At the PET-MAD-S 1.6 (machine-learned potential) level, the Rb-Li-Au compound RbLi2Au3 (space group No. 164) shows a bulk modulus of 30 GPa.
According to r²SCAN, Pb4Te3Se (space group No. 47) has a bulk modulus of 44 GPa.
According to MACE-MPA-0 (machine-learned potential), Pd4SiGe3 (space group No. 6) has a bulk modulus of 116 GPa.
At the SevenNet-0+D3(BJ) (machine-learned potential) level, the zirconium titanium chloride ZrTiCl8 (space group No. 3) shows a bulk modulus of 13 GPa.
According to PET-OMat-S (machine-learned potential), the silver antimonide AgSb (space group No. 123) has a bulk modulus of 64 GPa.
According to PET-OMat-S (machine-learned potential), Ni2AlSb (space group Pmm2) has a bulk modulus of 118 GPa.
At the MACE-MPA-0+D3(BJ) (machine-learned potential) level, Mo3S4Se2 (space group Cm) shows a bulk modulus of 81 GPa.
According to PET-OMat-S (machine-learned potential), In4Al4As3PBi4 (space group No. 44) has a bulk modulus of 44 GPa.